Nb$_{4}$InB$_{2}$P (space group No. 187); DFT (PBEsol); lowest optical phonon at the zone centre (negative if imaginary): 82.28 cm⁻¹
TiTa2NbMo4 (space group R-3m); MACE-MPA-0 (machine-learned potential); lowest optical phonon at the zone centre (negative if imaginary): 108.9 cm⁻¹
KLiCu$_{2}$Br$_{4}$ (potassium lithium copper bromide) (space group No. 23); PET-MAD-S 1.6 (machine-learned potential); lowest optical phonon at the zone centre (negative if imaginary): 25.77 cm⁻¹
WMo$_{2}$Si$_{6}$ (tungsten molybdenum silicide) (space group No. 69); SevenNet-0 (machine-learned potential); lowest optical phonon at the zone centre (negative if imaginary): 87.13 cm⁻¹